Computed values

r2SCAN+D3(BJ) gives Sr2ZnO3 (space group Immm) (remark: doubtful) a harmonic mean of the directional hole effective masses of 1.030 m0.
PBEsol+DMFT predicts that Sr2MnCdO2Se2 (space group Cm) has a largest long-lived d-shell local moment in the paramagnetic state of 4.779 μB and a maximum short-time (τ = 0) d-shell moment of 4.803 μB.